Calculated properties

## amorphous InGaZnO$_{4}$ quenched at 3 K/ps, O atom (neighbours Zn at 1.97 Å (which has 4 O), In at 2.07 Å (5 O), In at 2.09 Å (5 O); 2.4 Å from the defect) at an O vacancy (charge +1; the missing O was bonded to 2 In, 1 Ga and 1 Zn; nearest metals Ga at 1.5 Å, Zn at 2.0 Å, In at 2.1 Å, In at 2.6 Å and Zn at 3.3 Å)
HSE06 on r2SCAN geometries results
remark: a learned potential made the glass; this form is never the stable one in HSE06
site-projected s spin magnetisation (PAW sphere): 0.004 electrons
atomic p spin population (PAW sphere): 0.029 electrons